DFT results

When the etch step CH3F(g) → CH3 (on 1 O) + F (on 1 Hf) (CH3F breaking its C-F bond) on bare (-111) surface of monoclinic HfO2 (1.31 nm² slab cell) is calculated with transition-state theory on HSE06-D3(BJ)//r²SCAN+rVV10 (remark: not checked against measurements), the log10(rate/s⁻¹) per free site, from the gas at 1 Torr and 250 °C is -7.9, the log10(rate/s⁻¹) per free site, from the gas at 1 Torr and 600 °C is -3.9, the log10 of the rate constant (s⁻¹) from the adsorbed state at 25 °C is -15.1, the log10 of the rate constant (s⁻¹) from the adsorbed state at 250 °C is -3.5 and the log10 of the rate constant (s⁻¹) from the adsorbed state at 600 °C is 2.8. We ran ωB97X-D3(BJ) on gaseous CF3CH2CF3 (name: 1,1,1,3,3,3-hexafluoropropane) and found that its r(C–F) is 1.346 Å, its C–C bond length is 1.519 Å and its r(C–H) is 1.090 Å. We ran rev-vdW-DF2 on the reaction cyclo[C(CHCH3)CHCHCHCH]* → cyclo[C(CCH3)CHCHCHCH]* + H* on Al/Ni-terminated NiAl(110) (remark: this method missed its lab check) and found that its intrinsic activation energy of the surface step, from the adsorbed reactant is 1.07 eV and its ETS − E(gas-phase reactant) is -0.27 eV. When In2O3:Ti (Ia-3, [Ti] = 9.5×10²⁰ cm⁻³, 3.12% of In sites) (ordered neutral dopants, site CN = 6 (O neighbors), undoped-host lattice (r2SCAN), site sym. 2, w/o SOC) is calculated with LAK on r²SCAN geometries (remark: not checked against measurements; another form is close in energy, and other methods may prefer it), the free-electron-to-donor ratio n/ND is 1.